Simulation summary

Compound & Symmetry & System & Functional & Remark & Isotropic hyperfine interaction with the oxygen-17 nucleus [MHz] & ¹⁷O anisotropic HFCC A$_{aniso}$ (A∥ = A$_{iso}$ + 2A_aniso) [MHz] & e²qQ/h for ¹⁷O [MHz] & net spin within the atom's Voronoi cell [electrons] \\
\hline
alpha-quartz SiO2 & P3221 & Se on O's site, charge -1, spin 1/2, about C1 symmetry, nucleus: O with 2 Si at 1.60 to 1.69 Å, 1.69 Å from the atom with the most spin & DD-PBE0 on HSE06 geometries & this charge is never the stable one & -105 & -17.9 & -4.28 & 0.118 \\
monoclinic HfO2 & P21/c & interstitial O next to interstitial O, charge +1, spin 1/2, about C1 symmetry, nucleus: O with 1 O at 1.46 Å and 3 Hf at 2.17 to 2.29 Å, part of the defect, 4.71 Å from the atom with the most spin & DD-PBE0 on HSE06 geometries & - & 0.09 & -0.07 & -17.8 & 0.000 \\